rev-vdW-DF2 predicts that the band of the bend of SiH bonded to three Si (4 modes per cell) at the reacting site before the step Cl* + H* → HCl(g) (at two bonded surface atoms (Ge-Cl and Ge-H)) on otherwise H-covered Si(110) (1.3 nm² cell) (remark: not checked against measurements) has an IR intensity per cell from the dynamic dipole normal to the surface of 1.7 km/mol.
PBEsol + defect scattering theory predicts that S on Ru's site in Ru in P63/mmc has an orientationally averaged specific residual resistivity (dilute limit) of 9.49 μΩ cm per at.%.
transition-state theory on r²SCAN+rVV10 gives one He atom in glassy Ga$_2$O$_3$ (diffusion bottleneck of a single cell, in an Ga4O4 ring, centered 1.83 Å from the closest atom of the guest-free glass, closest contact d(He–O) = 2.00 Å) (remark: not checked against measurements; a learned potential made the glass; uncertain by an order of magnitude or more; a real film may be far more permeable) a log10 of that cell's dilute-gas permeability in mol/(m s Pa) at 25 °C of -37.5, a log10 of that cell's dilute-gas permeability in mol/(m s Pa) at 200 °C of -28.6 and a log10 of that cell's dilute-gas permeability in mol/(m s Pa) at 400 °C of -24.2.
LAK + Boltzmann transport with a constant mean free path gives Mo$_3$S$_3$Br in R$\bar{3}$, no. 148 (cell and coordinates from the r²SCAN meta-GGA) (remark: not checked against measurements) an orbital magnetoresistance with the field perpendicular to the current (three-axis average, field × mean free path = 100 T nm) of 1.3 %, an orbital magnetoresistance with the field perpendicular to the current (three-axis average, field × mean free path = 1000 T nm) of 34 %, a longitudinal orbital magnetoresistance Δρ/ρ at Bℓ = 100 T nm, averaged over three axes of 1.1 % and a longitudinal orbital magnetoresistance Δρ/ρ at Bℓ = 1000 T nm, averaged over three axes of 24 %.
r²SCAN+rVV10 predicts that one CO molecule in densified amorphous SiO$_2$ network (diffusion bottleneck of a single cell, in an Si8O8 ring, centered 1.67 Å from the closest atom of the guest-free glass, closest contact d(C–O) = 2.42 Å) (remark: the glass is a bond-switching model) has a hopping distance for the barrier crossing of 8.3 Å, a maximum displacement of any glass atom between the initial and final states of the hop of 0.3 Å, a single-jump E$_a$ from the less stable side (coarser settings) of 1.38 eV and an energy barrier for that single jump from its lower-energy side at coarser settings of 1.77 eV.
r²SCAN+rVV10 on rescaled PBEsol geometries predicts that the solute Mn on the (110) surface of Mo in Im-3m (unreconstructed, with the step along [1-11], on the vicinal (5 4 -1) surface with terraces 11.5 Å wide, one Mn per 8.1 Å of step, with Mn as an adatom on the terrace) (remark: relaxed with another moment than this method's) has a magnetic moment on the Mn atom of 4.0 μB.
PBE0-D3(BJ) gives gaseous SiH3Br a molecular dipole of 1.25 D, an energy of the highest occupied molecular orbital (HOMO) of -8.46 eV, a theoretical E$_{LUMO}$ − E$_{HOMO}$ of 7.80 eV, a ZPE of 67.2 kJ/mol and a standard molar entropy at 298 K of 263 J/(mol K).
TASK on r²SCAN geometries predicts that 3C-SiC (F-43m) with Al on 6.25% of the C sites (3.0×10²¹ cm⁻³) (periodic array of neutral dopants, at the undoped r2SCAN lattice, no spin-orbit coupling) (remark: not checked against measurements; its carriers are neither clearly free nor bound; the valence band edge is ill-defined) has a change in energy with doping of the lowest level split from the top of the valence band, for majority spin of -0.589 eV, a spectral weight of the lowest level of the split valence band edge (majority spin) of 61 %, a dopant-induced shift ΔE of the second-lowest sublevel of the majority-spin valence-band edge of 1.498 eV and a VBM spectral weight in the second lowest of its split levels (majority spin) of 32 %.
r²SCAN-D4//ωB97X-D3(BJ) gives the gas-phase dissociative ionization e⁻ + AlMe2(CF3) → AlMe(CF3)⁺ (rearranged) + CH3 + 2 e⁻ (remark: not checked against measurements) a thermochemical threshold E$_{th}$(0 K) of 9.26 eV.
scalar-relativistic r²SCAN gives an isolated pair of neutral N and Mg atoms (lowest electronic state found, relative to the separate atoms) (remark: not checked against measurements) an interaction energy ΔE$_{int}$ at 1.3 Å of 6.613 eV, an interaction energy ΔE$_{int}$ at 1.4 Å of 3.661 eV, an interaction energy ΔE$_{int}$ at 1.5 Å of 1.661 eV, an interaction energy ΔE$_{int}$ at 1.6 Å of 0.461 eV, an interaction energy ΔE$_{int}$ at 1.8 Å of -0.514 eV and an interaction energy ΔE$_{int}$ at 2 Å of -0.950 eV.
LAK on r²SCAN geometries gives an O atom (bonded to 2 In and 2 Zn; 3.89 Å from the defect) at interstitial H (charge +1; as a hydroxyl; nearest metals Zn at 2.5 Å, Ga at 2.5 Å, In at 2.6 Å, Ga at 2.7 Å and In at 2.8 Å) in amorphous indium gallium zinc oxide with an atomic ratio of In:Ga:Zn = 2:1:1 (remark: such values missed their lab check; a learned potential made the glass) a ¹⁷O NMR quadrupolar coupling parameter C_Q of 2.02 MHz.
PBE0-D3(BJ)//ωB97X-D3(BJ) gives the gas-phase dissociative ionization e⁻ + RuMeCl → RuCl⁺ + CH3 + 2 e⁻ (remark: not checked against measurements; a ground state's spin is unsure) a thermochemical threshold E$_{th}$(0 K) of 10.38 eV.
transition-state theory on rev-vdW-DF2//r²SCAN+rVV10 (no better than guessing on published processes) gives the initial uptake of MoO2Cl2 after the inhibitor butanal (100 Pa; a layer with a one-molecule gap in each cell wherever it stays) on bare Mo(110) versus amorphous HfO2 with 6.7 OH per nm² (precursor at 10 Pa) (remark: this method missed its lab check on sticking probabilities; first steps on ideal surfaces, not a film's selectivity; one patch of a glass that a learned potential made; the limits are for a further step that takes 1 s or no time; this approach missed its lab check on selectivity; uptake on HfO2 is rough; uptake on Mo(110) is rough) a minimum log10 ratio of the uptake rate on Mo(110) to that on HfO$_2$ at 550 °C of -1.5 and a maximum log10 ratio of uptake rates, Mo(110) over HfO$_2$, at 550 °C (upper bound) of 0.4.
LAK on r²SCAN geometries gives an In atom (bonded to 6 O; 3.62 Å from the defect) at interstitial H (charge -1; as H on metal; nearest metals In at 1.8 Å, In at 2.0 Å, Ga at 3.2 Å, In at 3.3 Å and Zn at 3.5 Å) in amorphous indium gallium zinc oxide with an atomic ratio of In:Ga:Zn = 10:1:1 (remark: such values missed their lab check, which had only other elements; a learned potential made the glass; usually not the lowest form at this charge) a ¹¹⁵In C_Q of 194 MHz.
ωB97M-V//r²SCAN+rVV10 predicts that the reaction O-[C3H9Si]* + Hf(OtBu)4 → O-Hf(OtBu)3* + [C3H9Si]OtBu (Hf(OtBu)4 = tetrakis(tert-butoxo)hafnium) at a full inhibitor layer of (dimethylamino)trimethylsilane (bound by SiMe3(NMe2) + H* → SiC3H9* + C2H7N; 2.5 per nm²), less one molecule per cell, on a-HfO$_2$ slab with 6.7 surface OH per nm² (1.19 nm² of surface per supercell) (remark: not checked against measurements; one patch of a glass that a learned potential made) has a ΔE$_{rxn}$ (separated reactants → adsorbed products) of -0.97 eV.
HSE06 (partly with r²SCAN force constants) + T-matrix and Boltzmann transport predicts that the Fe$_{\mathrm{i}}$ defect in 4H-SiC (4H structure, charge-neutral defects at 1e20 cm⁻³, 2 unpaired spins each) (remark: the same calculation in r2SCAN missed its lab check; leaves out scattering by the defect's spin or reorientation; from a small supercell, whose images affect the defect strongly) has an average phonon-defect scattering rate at 2 THz due to force-constant changes only of 0.32 ns⁻¹, an average phonon-defect scattering rate at 3 THz due to force-constant changes only of 2.4 ns⁻¹, an average phonon-defect scattering rate at 4 THz due to force-constant changes only of 18 ns⁻¹, an average phonon-defect scattering rate at 6 THz due to force-constant changes only of 88 ns⁻¹, an average phonon-defect scattering rate at 8 THz due to force-constant changes only of 130 ns⁻¹ and an average phonon-defect scattering rate at 12 THz due to force-constant changes only of 130 ns⁻¹.
r²SCAN+rVV10 predicts that a free-standing (111) film of 5 cation layers cut from polar orthorhombic (Pca21) ZrO2 (polar axis c, with 4 H2O taken up on each face per 46 Å² cell) (remark: not checked against measurements) has an average M–OH distance for OH bridging 2 metal centers on the P+ side of 2.22 Å, a mean atoms-in-molecules (AIM) charge of OH shared by 2 cations on the positively poled face of -0.71 e, an average M–OH distance for OH bridging 3 metal centers on the P+ side of 2.31 Å, a mean atoms-in-molecules (AIM) charge of OH shared by 3 cations on the positively poled face of -0.71 e, a mean M–(μ_1-H$_2$O) distance on the P+ side of 2.40 Å and a ⟨q$_{Bader}$⟩ for H$_2$O coordinated by 1 cation on the positive polar face of -0.02 e.
r2SCAN gives a Ga atom (bonded to 4 O; 3.93 Å from the defect) at an O vacancy (charge 0; the missing O was bonded to 1 In, 1 Ga and 2 Zn; nearest metals Ga at 1.5 Å, Zn at 1.7 Å, In at 2.3 Å, Zn at 2.6 Å and Zn at 3.3 Å) in non-crystalline InGaZnO$_4$ (remark: such values missed their lab check; a learned potential made the glass; the sign means little, as η is near 1) a gallium-71 quadrupolar coupling C_Q of -12.1 MHz and an electric field gradient asymmetry parameter of 0.95.
PBEsol (partly with r²SCAN force constants) + T-matrix gives Mo on Al's site in zinc-blende AlP in F-43m (charge +1, 2 unpaired electrons) (remark: not checked against measurements; the defect's scattering is probably a little low; a weak resonance can come from the cell's size; leaves out scattering by the defect's spin or reorientation) a resonance frequency for phonon scattering of 2.5 THz.
HISS predicts that a Si dangling bond (backed by three Si, a centre of the Pb family) near the interface of Si$_2$N$_2$O on a Si(001) substrate (0.8 Å into the Si from interface 1, total charge +1, reaction: Si-H + H on an anion → bare Si + H2) (remark: one path at one site in one model; the H2 is bound to the site; the same calculation in HSE06 missed its lab check) has a forward barrier height of 0.67 eV, a reverse barrier of 0.45 eV and a ΔE = E$_{final}$ − E$_{initial}$ of 0.21 eV.
RPBE//rev-vdW-DF2 gives the reaction Ir(MeCp)(chd)(g) + 12 HCOOH(g) → Ir(s) + 24 CO(g) + 39/2 H2(g) (chd: 1,3-cyclohexadiene) (remark: this method missed its lab check, putting depositions too far uphill) a ΔE$_{elec}$ of reaction of 24.59 eV, a reaction free energy at 200 °C with each gas at 1 bar of -0.80 eV, a reaction free energy at 300 °C with each gas at 1 bar of -5.04 eV and a reaction free energy at 400 °C with each gas at 1 bar of -9.30 eV.
r²SCAN on an unrelaxed geometry taken from a crystal gives gaseous Nb(C5Me5)(C7H7) (C7H7 has SMILES C1=CC=C[CH-]C=C1) (from the crystal with space group Pnma, 4 formula units per primitive cell, hypothetical packing copied from the Ta analogue, an ordered model of a disordered crystal) an energy of the S = 3/2 state relative to the S = 1/2 state of 266 kJ/mol.
PBE0-D3(BJ)//ωB97X-D3(BJ) predicts that the gas-phase abstraction Ru(PhEt)(chd) + H → Ru(cyclo[C(CH2CH2)CHCHCHCHCH])(chd) + H2 (PhEt: ethylbenzene, chd: 1,3-cyclohexadiene) (remark: the same calculation in ωB97M-V missed its lab check on activation energies) has a ΔH‡(298 K) relative to separated reactants on the doublet surface of 26.7 kJ/mol.
r2SCAN predicts that an O vacancy near the interface of SiO2 on Si0.75Ge0.25(001) strained to Si (0.9 Å into the Si0.75Ge0.25 from interface 1, total charge 0, reaction: Si-Si + HF → Si-F + H-Si) (remark: one path at one site in one model; the reactants have a lower arrangement; not checked against measurements) has a forward barrier height of 0.77 eV and a ΔE = E$_{final}$ − E$_{initial}$ of -1.64 eV.